Simulation summary

Task: estimate the r2SCAN result for an O atom (bonded to 1 In and 2 Ga; 3.07 Å from the defect) at an O vacancy (charge +2; the missing O was bonded to 2 In and 1 Ga; nearest metals In at 2.3 Å, In at 2.5 Å, Ga at 3.0 Å, In at 3.2 Å and Ga at 3.4 Å) in non-crystalline InGaZnO₄ (remark: such values missed their lab check; a learned potential made the glass).
Answer: ¹⁷O NMR quadrupolar coupling parameter C_Q 5.68 MHz and asymmetry parameter of the nuclear quadrupole interaction 0.74